{"compound": "MgH10As4O16", "space_group": "P-1", "method": "r2SCAN+rVV10", "formation energy per atom [eV atom⁻¹]": -1.33}
{"compound": "FeTaTe2", "space_group": "P21/c", "method": "r2SCAN+rVV10", "formation energy per atom [eV atom⁻¹]": -0.27}
{"compound": "Cu3TcBr2F6", "space_group": "C2/m", "method": "r2SCAN", "formation energy per atom [eV atom⁻¹]": -1.55}
{"compound": "EuCd2As2", "space_group": "P-3m1", "method": "r2SCAN+rVV10", "formation energy per atom [eV atom⁻¹]": -0.78}
{"compound": "Ba2AgGaN", "space_group": "P21/m", "method": "r2SCAN+rVV10", "formation energy per atom [eV atom⁻¹]": -0.50}
{"compound": "Pd3Te2", "space_group": "Ibam", "method": "r2SCAN", "formation energy per atom [eV atom⁻¹]": -0.34}
{"compound": "Mg2PtCu3", "space_group": "R-3m", "method": "r2SCAN", "formation energy per atom [eV atom⁻¹]": -0.38}
{"compound": "ordered In0.375Ga0.625", "space_group": "P4/mmm", "method": "r2SCAN", "formation energy per atom [eV atom⁻¹]": 0.11}
{"compound": "PbHF3", "space_group": "P21/m", "method": "r2SCAN", "formation energy per atom [eV atom⁻¹]": -2.23}
{"compound": "BaMgAg2In2", "space_group": "P-3m1", "method": "r2SCAN", "formation energy per atom [eV atom⁻¹]": -0.34}
{"compound": "VCrIrAl", "space_group": "F-43m", "method": "r2SCAN", "formation energy per atom [eV atom⁻¹]": -0.54}
{"compound": "C13H8Cl2N6O2", "space_group": "P-1", "method": "r2SCAN+rVV10", "formation energy per atom [eV atom⁻¹]": 0.02}